transition-state theory on r²SCAN+rVV10 run on Si4O5N2 in the amorphous state, reaction Si-O + HCl → Si-Cl + H-O of one molecule with one Si-O bond, at one Si–O–Si linkage of 131°, 1.63 Å breaking bond selected for a low-energy saddle point, target Si bonded to 3 O and 1 N, leaving O to 2 Si (remark: not checked against measurements; a learned potential made the glass; rough, as the saddle's unstable mode wasn't resolved; the attacked bond doesn't fully break; no tunnelling or back reaction) finished: common logarithm of the preexponential factor A in s⁻¹ (T = 900 °C, zero-point contribution included) = 11.4
transition-state theory on r²SCAN+rVV10 run on amorphous Si-O-C network in which 9% of the atoms are C and none are H (model stoichiometry Si42C10O64), reaction Si-O + H2S → Si-SH + H-O of one molecule with one Si-O bond, attack at the Si of one SiO4 unit, 1.63 Å bond taken as typical, leaving O shared by 2 Si with a bridging angle of 134° (remark: not checked against measurements; the glass is a bond-switching model; no tunnelling or back reaction) finished: common logarithm of the preexponential factor A in s⁻¹ (T = 900 °C, zero-point contribution included) = 10.6